- initially unpassivated copper (111) surface with hydrogen adsorbed to an areal density of 13.7 atoms/nm², 0.66 nm² cell: r²SCAN+rVV10 (remark: from a provisional projection) pre-modification mean ICOHP of the Cu-Cu back bonds that survive, at surface Cu that becomes bonded to 2 added H -0.86 eV, final-state average ICOHP of the unbroken back bonds to Cu of surface Cu atoms having 2 added H neighbors -0.74 eV